| Formula | Space group | System | Theory | Remark | Result |
|---|---|---|---|---|---|
| beta-TaNO | P21/c | Mo substituting for Ta, 1 in 8 | r2SCAN+rVV10 | - | net spin moment of the cell 1 μB; largest spin moment on one atom 0.778 μB |
| N2ScY | - | (11-20) film, t ≈ 8 Å, outermost Sc atoms replaced with Ga | PBEsol | - | mean distance to the nearest neighbour 2.029 Å; height between the outermost atoms 5.968 Å; distance from a replaced site to the nearest atom of the rest of the film 1.894 Å |
| yttrium orthoaluminate | P3m1 | - | RPBE | - | mean electron mass 0.40 m_e |
| Na2Mg2SbAs | Pmma | Ge substituting for Sb, 1 in 4 | PET-OMat-S (machine-learned potential) | - | substitution energy 1.27 eV |
| zirconium | - | (10-11) film, ca. 10 Å thick | PBE | - | lattice constant a 3.230 Å; lattice constant b 6.103 Å; mean distance to the nearest neighbour 3.071 Å; height between the outermost atoms 7.549 Å |
| MnNa6Te4 | P63mc | Sb_Te (7-fold site), with 6.25% antimony | PBEsol | - | lattice constant a 10.02 Å; lattice constant c 7.476 Å; mean distance from the doped site to its nearest neighbour 2.594 Å; change in volume per atom -0.552 % |
| LiI | - | (110) film, about 11 Å thick, with Cl for the outermost I | HSE06@PBE | - | computed smallest direct gap 3.772 eV |
| CGeSi2 | P3m1 | (11-20) surface plane, film thickness 7.0 Å | PBE | - | surface energy 0.33 J/m2 |
| HfSi2Ti | P21/m | (010) surface plane, film thickness 7.4 Å | PBE | - | density of states within about 0.2 eV of the Fermi level 0.612 states/eV per atom |
| F2NaRb | P4/mmm | (110) surface plane, film thickness 13.2 Å | PBEsol | - | computed band gap 4.63 eV |
| AlBiGaSb | - | (11-20) film, about 9 Å thick, orientation given in the ordered crystal's axes, with phosphorus in place of the outermost bismuth | PBE | - | ionization energy 4.75 eV |
| Li2TaNbO6 | R3 | W substituting for Ta, 1 in 4 | PBEsol | - | substitution energy 3.20 eV |
| 4H-gallium selenide | - | sheet, 4L | rev-vdW-DF2 | - | mean electron mass 0.12 m_e |
| Ca4SeTe3 | Pm-3m | Bi_Ca (next to 2 Se and 4 Te), with 12.5% bismuth | RPBE | doubtful | net spin moment of the cell 0.978 μB |
| In2Ga2SSe3 | P3m1 | - | r2SCAN+D3(BJ) | - | computed widest gap near the Fermi level 0.937 eV; computed gap between filled and empty levels 0.937 eV |
| ClSbSn2 | R-3m | (11-20) surface plane, film thickness 9.0 Å | HSE06 | doubtful: the step to a band edge, which was taken from another method's bands, may not hold here | electron affinity 3.87 eV |